DFT results

r2SCAN run on NiCoSi (Pnma, No. 62) finished: rms vibrational amplitude of cobalt along a single axis at T = 0 K = 0.039 Å, rms vibrational amplitude of nickel along a single axis at T = 0 K = 0.039 Å, rms vibrational amplitude of silicon along a single axis at T = 0 K = 0.047 Å
r2SCAN+U run on Al2FeTeO8 (Cmmm, No. 65) finished: rms vibrational amplitude of iron along a single axis at T = 0 K = 0.032 Å, rms vibrational amplitude of aluminum along a single axis at T = 0 K = 0.042 Å, rms vibrational amplitude of tellurium along a single axis at T = 0 K = 0.026 Å, rms vibrational amplitude of oxygen along a single axis at T = 0 K = 0.049 Å